Computed values

Within r²SCAN, a neutral S vacancy (site 3 of 5) in Hf2SnS5Te (space group P3m1) (36-atom cell) is found to have an average DOS within approximately ±0.4 eV of the Fermi level of 0.228 states/eV per atom. Within AM05, CoIn8 (space group P31m) is found to have an average DOS within approximately ±0.4 eV of the Fermi level of 0.518 states/eV per atom. YCrPt6 (space group P4/mmm) was studied in HSE06 (remark: doubtful: the cells may be in different spin or electronic states, so their differences needn't come from the stated change), where its average DOS within approximately ±0.4 eV of the Fermi level equals 0.624 states/eV per atom and its electron spin polarization in an energy window around EF equals 39.97 %. Within r²SCAN, Te substituting for Se (site 1 of 2) in Pd3AgSe6 (space group R3) (1 in 24) (remark: doubtful) is found to have an average DOS within approximately ±0.4 eV of the Fermi level of 0.441 states/eV per atom. Within WC, In2GaP2As (space group P-3m1) is found to have an average DOS within approximately ±0.4 eV of the Fermi level of 0.472 states/eV per atom. Within optB86b-vdW, germanium replacing silicon (next to 7 Hf, 1 Ni and 1 Si) in Hf3NiSi3 (space group C2/m) (sublattice concentration 1/18) is found to have an average DOS within approximately ±0.4 eV of the Fermi level of 0.446 states/eV per atom. A neutral zinc vacancy (site 3 of 4) in Mg3IrZn8 (space group P3m1) (supercell of 36 atoms) was studied in PBEsol, where its average DOS within approximately ±0.4 eV of the Fermi level equals 0.254 states/eV per atom. A neutral indium vacancy (site 4 of 5) in In5Ga2As2Sb5 (space group R3m) (supercell of 42 atoms) was studied in r²SCAN, where its average DOS within approximately ±0.4 eV of the Fermi level equals 0.203 states/eV per atom. Within r²SCAN+rVV10, a neutral boron interstitial in Sr3NiAg (space group P-1) (supercell of 30 atoms) is found to have an average DOS within approximately ±0.4 eV of the Fermi level of 0.752 states/eV per atom. Cadmium replacing nickel in FePt2Ni (space group P4/mmm) (dopant: Cd, 12.5%) was studied in PBEsol, where its average DOS within approximately ±0.4 eV of the Fermi level equals 0.941 states/eV per atom, its electron spin polarization in an energy window around EF equals -54.92 %, its total spin magnetic moment of the cell equals 36.4 Bohr magnetons and its maximum local spin moment equals 3.184 Bohr magnetons. Within r²SCAN, a neutral Nb vacancy (site 3 of 5) in HfNb11 (space group C2/m) (36-atom cell) is found to have an average DOS within approximately ±0.4 eV of the Fermi level of 1.292 states/eV per atom. A neutral gold-on-lanthanum antisite in CaLaAuCu (space group F-43m) (supercell of 32 atoms) was studied in HSE03, where its average DOS within approximately ±0.4 eV of the Fermi level equals 0.586 states/eV per atom.